Computed values

Task: estimate the r²SCAN + Landauer transport result for Al occupying Ni sites at an asymmetric grain boundary in CsCl-type NiAl (Σ = 27, misorientation 35.4°, boundary planes (1 -4 1) and (-11 -4 5)) (lowest arrangement found, 3.83 antisite atoms per nm²) (remark: this method missed its lab check on pure metals' clean boundaries).
Answer: specific resistance 0.928 fΩ m², mean electron reflection probability (incident from the (1 -4 1) grain) 47.9 %, mean electron reflection probability (incident from the (-11 -4 5) grain) 49.2 % and Landauer conductance per area 0.5230 ×10¹⁵ S/m²

Task: estimate the LAK + Landauer transport result for the asymmetric 88° grain boundary (9 2 -1)/(-4 3 -19) in C11b WSi2 (remark: the same calculation in r2SCAN missed its lab check on pure metals' clean boundaries; a form of nearly equal energy has another resistance; sensitive to the cell, as the crystal has few channels).
Answer: specific resistance 20.6 fΩ m², mean electron reflection probability (incident from the (9 2 -1) grain) 71.9 %, mean electron reflection probability (incident from the (-4 3 -19) grain) 75.6 % and Landauer conductance per area 0.03582 ×10¹⁵ S/m²

Task: estimate the r²SCAN + Landauer transport result for the C11b MoSi2(110)/TaN(111)/C11b MoSi2(110) junction with 7 atomic layers of N-terminated rock-salt TaN (listed from the bottom up, matched at 3:7:3 surface cells, strained by up to 3.3%, each crystal's close-packed rows turned from the last one's by 19° then 19°) (remark: this method missed its lab check on sharp joins of pure metals; an idealized interface; sensitive to the cell, as the crystal has few channels).
Answer: specific resistance 50.5 fΩ m², mean electron reflection probability 85.3 % and Landauer conductance per area 0.01689 ×10¹⁵ S/m²

Task: estimate the r²SCAN + Landauer transport result for the Σ11 (332)[1-10] symmetric tilt grain boundary in bcc Ta (remark: this method missed its lab check; may not be converged).
Answer: specific resistance 0.740 fΩ m², mean electron reflection probability 56.0 % and Landauer conductance per area 0.7560 ×10¹⁵ S/m²

Q: What does r²SCAN + Landauer transport give for the (10-14) twin boundary in WC-type WC (remark: this method missed its lab check on pure metals' clean boundaries)?
A: The specific resistance is 9.13 fΩ m², the mean electron reflection probability is 68.6 % and the Landauer conductance per area is 0.07515 ×10¹⁵ S/m².

Q: What does LAK + Landauer transport give for hcp Ru asymmetric GB, 55°, (-11 7 4 1)/(-3 4 -1 -6) (remark: the same calculation in r2SCAN missed its lab check)?
A: The specific resistance is 0.842 fΩ m², the mean electron reflection probability (incident from the (-11 7 4 1) grain) is 53.8 %, the mean electron reflection probability (incident from the (-3 4 -1 -6) grain) is 60.9 % and the Landauer conductance per area is 0.6811 ×10¹⁵ S/m².

Q: What does LAK + Landauer transport give for the twin boundary on (122) in C54 TiSi2 (with a the shortest axis and c the longest) (remark: the same calculation in r2SCAN missed its lab check on pure metals' clean boundaries)?
A: The specific resistance is 1.65 fΩ m², the mean electron reflection probability is 51.1 % and the Landauer conductance per area is 0.3094 ×10¹⁵ S/m².

Q: What does r²SCAN + Landauer transport give for the Σ83 (735)[11-2] symmetric tilt grain boundary in bcc W (remark: this method missed its lab check; may not be converged)?
A: The specific resistance is 1.35 fΩ m², the mean electron reflection probability is 52.9 % and the Landauer conductance per area is 0.3918 ×10¹⁵ S/m².

Task: estimate the r²SCAN + Landauer transport result for the [1-210]-tilt symmetric grain boundary on (20-23) in hcp-Hf (remark: this method missed its lab check).
Answer: specific resistance 2.12 fΩ m², mean electron reflection probability 53.4 % and Landauer conductance per area 0.2515 ×10¹⁵ S/m²

Task: estimate the r²SCAN + Landauer transport result for the Σ25 (430)[001] symmetric tilt grain boundary in bcc Nb (remark: this method missed its lab check).
Answer: specific resistance 0.473 fΩ m², mean electron reflection probability 47.1 % and Landauer conductance per area 0.9955 ×10¹⁵ S/m²

Q: What does r²SCAN + Landauer transport give for the Σ39 (752)[-111] symmetric tilt grain boundary in fcc Ir (remark: this method missed its lab check; may not be converged)?
A: The specific resistance is 0.632 fΩ m², the mean electron reflection probability is 56.0 % and the Landauer conductance per area is 0.8850 ×10¹⁵ S/m².

Task: estimate the r²SCAN + Landauer transport result for the asymmetric 54.0° grain boundary (-2 -11 8)/(-4 -1 2) (Σ63) in fcc Rh (remark: this method missed its lab check; a form of nearly equal energy has another resistance).
Answer: specific resistance 0.450 fΩ m², mean electron reflection probability (incident from the (-2 -11 8) grain) 50.9 %, mean electron reflection probability (incident from the (-4 -1 2) grain) 51.5 % and Landauer conductance per area 1.139 ×10¹⁵ S/m²

Q: What does LAK + Landauer transport give for the fcc Ir(111) / 15 atomic planes of Ta-terminated rock-salt TaN(111) / fcc Ir(111) junction (listed from the bottom up, matched at 4:3:4 surface cells, strained by up to 0.7%, each crystal's close-packed rows turned from the last one's by 30° then 30°, the two leads aligned) (remark: the same calculation in r2SCAN missed its lab check on sharp joins of pure metals; an idealized interface; a lower structure may exist)?
A: The specific resistance is 2.22 fΩ m², the mean electron reflection probability is 80.4 % and the Landauer conductance per area is 0.3627 ×10¹⁵ S/m².

Task: estimate the r²SCAN + Landauer transport result for the Σ11 (332)[1-10] symmetric tilt grain boundary in CsCl-type IrAl (remark: this method missed its lab check on pure metals' clean boundaries; may not be converged).
Answer: specific resistance 13.0 fΩ m², mean electron reflection probability 80.1 % and Landauer conductance per area 0.06162 ×10¹⁵ S/m²

Task: estimate the r²SCAN + Landauer transport result for the bcc Mo(110) / 2 atomic planes of hcp Ti(0001) / bcc Mo(110) junction (listed from the bottom up, matched at 15:14:15 surface cells, strained by up to 0.9%, close-packed rows parallel) (remark: this method missed its lab check on sharp joins of pure metals; an idealized interface; a layer is distorted or partly rebuilt).
Answer: specific resistance 1.55 fΩ m², mean electron reflection probability 64.0 % and Landauer conductance per area 0.4138 ×10¹⁵ S/m²

Q: What does PBEsol + Landauer transport give for the asymmetric 45° (-3 0 -1)/(5 -3 4) interface in a bicrystal of C11b MoSi2 (remark: the same calculation in r2SCAN missed its lab check on pure metals' clean boundaries; sensitive to the cell, as the crystal has few channels; a form of nearly equal energy has another resistance)?
A: The specific resistance is 27.1 fΩ m², the mean electron reflection probability (incident from the (-3 0 -1) grain) is 77.1 %, the mean electron reflection probability (incident from the (5 -3 4) grain) is 78.4 % and the Landauer conductance per area is 0.02871 ×10¹⁵ S/m².

Q: What does PBEsol + Landauer transport give for the bcc W(110)/TaN(111)/bcc W(110) junction with 11 atomic layers of Ta-terminated rock-salt TaN (listed from the bottom up, matched at 6:5:6 surface cells, strained by up to 1.3%, each crystal's close-packed rows turned from the last one's by 19° then 19°) (remark: the same calculation in r2SCAN missed its lab check on sharp joins of pure metals; an idealized interface)?
A: The specific resistance is 3.29 fΩ m², the mean electron reflection probability is 74.9 % and the Landauer conductance per area is 0.2279 ×10¹⁵ S/m².

Task: estimate the LAK + Landauer transport result for the bcc W(110)/TiN(111)/bcc W(110) junction with 3 atomic layers of N-terminated rock-salt TiN (listed from the bottom up, matched at 10:9:10 surface cells, strained by up to 1.3%, close-packed rows parallel) (remark: the same calculation in r2SCAN missed its lab check on sharp joins of pure metals; an idealized interface).
Answer: specific resistance 2.78 fΩ m², mean electron reflection probability 66.4 % and Landauer conductance per area 0.2388 ×10¹⁵ S/m²

Q: What does LAK + Landauer transport give for the Σ31 (651)[-111] symmetric tilt grain boundary in fcc Cu (remark: the same calculation in r2SCAN missed its lab check)?
A: The specific resistance is 0.0949 fΩ m², the mean electron reflection probability is 9.94 % and the Landauer conductance per area is 1.048 ×10¹⁵ S/m².

Task: estimate the LAK + Landauer transport result for the Σ3 (112)[1-10] symmetric tilt grain boundary in CsCl-type RuAl (remark: the same calculation in r2SCAN missed its lab check on pure metals' clean boundaries).
Answer: specific resistance 0.698 fΩ m², mean electron reflection probability 48.8 % and Landauer conductance per area 0.6988 ×10¹⁵ S/m²

Task: estimate the LAK + Landauer transport result for the MnP-type NiSi(010) / 7 atomic planes of N-terminated rock-salt TiN(111) / bcc Mo(110) junction (listed from the bottom up, matched at 5:19:20 surface cells, strained by up to 3%, close-packed rows parallel) (remark: the same calculation in r2SCAN missed its lab check on sharp joins of pure metals; an idealized interface; a lower structure may exist).
Answer: specific resistance 4.97 fΩ m², mean electron reflection probability (incident from the lower NiSi) 71.8 %, mean electron reflection probability (incident from the upper Mo) 85.4 % and Landauer conductance per area 0.1582 ×10¹⁵ S/m²

Q: What does r²SCAN + Landauer transport give for the fcc Cu(111) / 1 atomic plane of bcc Mo(110) / fcc Cu(111) junction (listed from the bottom up, matched at 10:8:10 surface cells, strained by up to 1.1%, each crystal's close-packed rows turned from the last one's by 6° then 6°, the two leads aligned) (remark: this method missed its lab check on sharp joins of pure metals; an idealized interface)?
A: The specific resistance is 0.566 fΩ m², the mean electron reflection probability is 38.6 % and the Landauer conductance per area is 0.6817 ×10¹⁵ S/m².

Q: What does LAK + Landauer transport give for the Σ17 (410)[001] symmetric tilt grain boundary in rock-salt TiN (remark: the same calculation in r2SCAN missed its lab check on pure metals' clean boundaries)?
A: The specific resistance is 2.76 fΩ m², the mean electron reflection probability is 76.4 % and the Landauer conductance per area is 0.2768 ×10¹⁵ S/m².

Task: estimate the PBEsol + Landauer transport result for the (21-33) twin-matrix interface in HCP titanium (remark: the same calculation in r2SCAN missed its lab check; a lower structure may exist; may depend on the cell's size; its magnetic state is unsure).
Answer: specific resistance 2.24 fΩ m², mean electron reflection probability 59.1 % and Landauer conductance per area 0.2640 ×10¹⁵ S/m²

Task: estimate the PBEsol + Landauer transport result for the hcp-Ru(0001)/fcc-Ir(111) heterointerface (the lowest in energy of 3 small samples, listed from the bottom up, strained by up to 0.3%, close-packed rows parallel, with about 50% of the atoms exchanged at random between the two interfacial planes) (remark: the same calculation in r2SCAN missed its lab check on sharp joins of pure metals; the mixing is imposed, and needn't be stable).
Answer: specific resistance 0.314 fΩ m², mean electron reflection probability (incident from the lower Ru) 31.7 %, mean electron reflection probability (incident from the upper Ir) 40.2 % and Landauer conductance per area 1.145 ×10¹⁵ S/m²

Task: estimate the PBEsol + SOC + Landauer transport result for the fcc Ir(111) / δ-Ni2Si(010) junction (listed from the bottom up, matched at 11:2 surface cells, strained by up to 2%, each crystal's close-packed rows turned from the last one's by 1°) (remark: the same calculation in r2SCAN missed its lab check on sharp joins of pure metals; an idealized interface).
Answer: specific resistance 1.16 fΩ m², mean electron reflection probability (incident from the lower Ir) 75.1 %, mean electron reflection probability (incident from the upper Ni2Si) 31.1 % and Landauer conductance per area 0.4563 ×10¹⁵ S/m²

Q: What does r²SCAN + Landauer transport give for the hcp Ru(0001) / L12 Ni3Si(111) junction (listed from the bottom up, matched at 13:4 surface cells, strained by up to 0.2%, each crystal's close-packed rows turned from the last one's by 14°) (remark: this method missed its lab check on sharp joins of pure metals; an idealized interface; it has moments that may be an artifact)?
A: The specific resistance is 3.51 fΩ m², the mean electron reflection probability (incident from the lower Ru) is 88.9 %, the mean electron reflection probability (incident from the upper Ni3Si) is 42.1 % and the Landauer conductance per area is 0.1867 ×10¹⁵ S/m².

Q: What does LAK + Landauer transport give for the Σ57 (558)[1-10] symmetric tilt grain boundary in bcc Mo (remark: the same calculation in r2SCAN missed its lab check)?
A: The specific resistance is 0.731 fΩ m², the mean electron reflection probability is 45.8 % and the Landauer conductance per area is 0.6258 ×10¹⁵ S/m².

Q: What does r²SCAN + Landauer transport give for the Σ3 (110) twist grain boundary in fluorite CoSi2 (remark: this method missed its lab check on pure metals' clean boundaries)?
A: The specific resistance is 1.78 fΩ m², the mean electron reflection probability is 58.7 % and the Landauer conductance per area is 0.3302 ×10¹⁵ S/m².

Q: What does PBEsol + Landauer transport give for the Cu/TiN/Cu sandwich with fcc (111) metal and a 7-plane, Ti-terminated B1 TiN(111) interlayer (listed from the bottom up, matched at 13:9:13 surface cells, strained by up to 1%, each crystal's close-packed rows turned from the last one's by 14° then 14°, the two leads aligned) (remark: the same calculation in r2SCAN missed its lab check on sharp joins of pure metals; an idealized interface)?
A: The specific resistance is 3.66 fΩ m², the mean electron reflection probability is 80.3 % and the Landauer conductance per area is 0.2195 ×10¹⁵ S/m².

Q: What does LAK + Landauer transport give for the MnP-type NiSi(010)–N–MnP-type NiSi(010) junction with 3.5 N atoms per nm² (listed from the bottom up, close-packed rows parallel) (remark: the same calculation in r2SCAN missed its lab check on sharp joins of pure metals; an idealized interface)?
A: The specific resistance is 1.33 fΩ m², the mean electron reflection probability is 42.4 % and the Landauer conductance per area is 0.3193 ×10¹⁵ S/m².

Q: What does PBEsol + Landauer transport give for the hcp Ru(0001) / C2/m CuAl(010) junction (listed from the bottom up, matched at 11:1 surface cells, strained by up to 2.7%, each crystal's close-packed rows turned from the last one's by 5°) (remark: the same calculation in r2SCAN missed its lab check on sharp joins of pure metals; an idealized interface; a lower structure may exist)?
A: The specific resistance is 3.70 fΩ m², the mean electron reflection probability (incident from the lower Ru) is 87.6 %, the mean electron reflection probability (incident from the upper CuAl) is 67.2 % and the Landauer conductance per area is 0.2092 ×10¹⁵ S/m².